Calculations on the (010) surface plane of GeSiO4 (Cmmm) (12.3 Å film) with LDA (remark: doubtful: it includes the strain energy of another functional's geometry) yield a surface energy of 1.49 J/m2. Calculations on the (100) surface plane of ε-InAu3 (4.7 Å film) with PET-OMat-S (machine-learned potential) yield a surface energy of 0.53 J/m2. Calculations on the (0001) surface plane of K2O (potassium oxide) (P-3) (9.1 Å film) with SevenNet-0 (machine-learned potential) yield a surface energy of -0.13 J/m2. Calculations on the (100) surface plane of MgNaAs (P4/nmm) (10.9 Å film) with PBEsol yield a surface energy of 0.65 J/m2. Calculations on the (101) surface plane of CuO (cupric oxide) (P42/mmc) (12.6 Å film) with PBEsol yield a surface energy of 0.74 J/m2. Calculations on the (11-20) surface of rhombohedral Sb (R-3m) (10.9 Å film) with PET-OMAD-S (machine-learned potential) yield a surface energy of 0.55 J/m2. Calculations on the (110) surface plane of B2 WTa (9.2 Å film) with EAM (force field) yield a surface energy of 2.21 J/m2. With r²SCAN, we obtain for the (001) surface plane of epsilon-dititanium nitride (6.0 Å film) a surface energy of 2.87 J/m2. Calculations on the (11-20) surface plane of Ga4YLi (P-6m2) (4.4 Å film) with r²SCAN (remark: doubtful: it includes the strain energy of another functional's geometry) yield a surface energy of 1.08 J/m2. Calculations on the (100) surface plane of SnNiAg2 (P4/nmm) (6.3 Å film) with r²SCAN yield a surface energy of 1.04 J/m2. With PBE+D3(BJ), we obtain for the (100) surface plane of Zn2Mg3O5 (C2/m) (17.5 Å film) (remark: doubtful: it includes the strain energy of another functional's geometry) a surface energy of 3.00 J/m2. With optB88-vdW, we obtain for the (101) surface plane of ThCr2Si2-type Zn2BaP2 (3.8 Å film) (remark: doubtful: it includes the strain energy of another functional's geometry) a surface energy of 0.77 J/m2. With optB88-vdW, we obtain for the (010) surface plane of VTa2C3 (Immm) (10.9 Å film) (remark: doubtful: it includes the strain energy of another functional's geometry) a surface energy of 1.67 J/m2. With PBEsol, we obtain for the (100) surface plane of Co2MnWP2 (Pmn21) (3.5 Å film) a surface energy of 2.52 J/m2. With r²SCAN, we obtain for the (11-20) surface plane of AgInTe2 (silver indium telluride) (R-3m) (8.4 Å film) (remark: doubtful: it includes the strain energy of another functional's geometry) a surface energy of 0.36 J/m2. With MACE-MPA-0 (machine-learned potential), we obtain for the (010) surface plane of Li2TiO3 (lithium metatitanate) (Immm) (7.9 Å film) a surface energy of 0.49 J/m2. Calculations on the (010) surface plane of SnGeO4 (P21/c) (4.7 Å film) with PBE yield a surface energy of 0.86 J/m2. Calculations on the (10-10) surface plane of wurtzite zinc oxide (P63mc) (8.4 Å film) with rigid-ion Morse (force field) yield a surface energy of 1.22 J/m2. Calculations on the (11-20) surface plane of B2NP (R3m) (5.8 Å film) with PBEsol yield a surface energy of 0.19 J/m2. With PET-OMat-S (machine-learned potential), we obtain for the (11-20) surface of Sn3SeTe2 (P-3m1) (8.7 Å film) a surface energy of 0.17 J/m2. With SevenNet-0 (machine-learned potential), we obtain for the (11-20) surface plane of NiAs-type chromium antimonide (P63/mmc) (8.0 Å film) a surface energy of 0.90 J/m2. Calculations on the (10-11) surface plane of Ca2P (R-3m) (7.1 Å film) with r²SCAN (remark: doubtful: it includes the strain energy of another functional's geometry) yield a surface energy of 0.59 J/m2. Calculations on the (100) surface plane of BiCa2 (I4/mmm) (12.1 Å film) with PBE yield a surface energy of 0.60 J/m2. With r2SCAN+D3(BJ), we obtain for the (100) surface of SrBiO2Cl (Cmcm) (5.7 Å film) (remark: doubtful: it includes the strain energy of another functional's geometry) a surface energy of 0.97 J/m2. With PET-MAD-S 1.6+D3(BJ) (machine-learned potential), we obtain for the (001) surface plane of HfZrO4 (HZO) (P21) (15.7 Å film) a surface energy of 3.07 J/m2. Calculations on the (11-20) surface of BaAgAs (P63/mmc) (6.8 Å film) with MACE-MPA-0 (machine-learned potential) yield a surface energy of 0.69 J/m2. Calculations on the (100) surface plane of GaIn2As3 (Imm2) (4.3 Å film) with PET-MAD-S 1.6+D3(BJ) (machine-learned potential) yield a surface energy of 0.60 J/m2. Calculations on the (001) surface of Ni (Fm-3m) (7.0 Å film) with PBE yield a surface energy of 2.22 J/m2. In the lab, Ni (Fm-3m) shows a mean surface energy of 1.82 J/m². With PBE, we obtain for the (100) surface of MnP-type NiSi (Pnma) (7.8 Å film) a surface energy of 2.08 J/m2. With LDA, we obtain for the (010) surface plane of Zn4AgNi3 (Cmmm) (12.0 Å film) (remark: doubtful: it includes the strain energy of another functional's geometry) a surface energy of 2.17 J/m2. Calculations on the (010) surface plane of AlNbO4 (aluminum niobate) (Pbcn) (11.3 Å film) with MACE-MPA-0 (machine-learned potential) yield a surface energy of 0.87 J/m2. With MEAM (force field), we obtain for the (110) surface plane of fct FePt (9.5 Å film) a surface energy of 2.76 J/m2.